With DFT-r2SCAN, we obtain for cesium potassium lanthanum oxide (CsKLa2O4) [P-6m2] a density of 5.362 g/cm^3, an avg. NN distance rNN of 2.601 angstrom, a unit cell dimension a of 3.736 angstrom, a c of 13.16 angstrom and an average distance from the K site to its 6 nearest neighbors of 2.896 angstrom. With DFT-r2SCAN, we obtain for cobalt platinum bromide (CoPtBr6) [R-3] a density of 6.029 g/cm^3, an avg. NN distance rNN of 2.518 angstrom, a unit cell dimension a of 6.377 angstrom, a c of 17.20 angstrom and an average distance from the Co site to its 6 nearest neighbors of 2.575 angstrom.